Computed values

formula  case  functional  remark  average ICOHP per intact N–Ga backbond prior to modification, for raised surface N coordinated to 1 added H [eV]  mean post-modification ICOHP of the unbroken back bonds to gallium for a lifted surface nitrogen atom bonded to 1 of the added hydrogen atoms [eV]
GaN(10-10) with one OH on each top Ga and one H on each top N, after adsorption of 6.1 HF per nm²  0.99 nm² supercell  r2SCAN+rVV10  a rebuilt layer, which a real surface needn't reach; from a provisional projection  -5.51  -5.21